First-principles data

the gas-phase dissociative ionization e⁻ + CoCl2(py) → CoCl(py)⁺ + Cl + 2 e⁻ (py: pyridine) was studied in PBE0-D3(BJ)//ωB97X-D3(BJ) (remark: not checked against measurements), where its thermochemical threshold energy at 0 K equals 10.57 eV.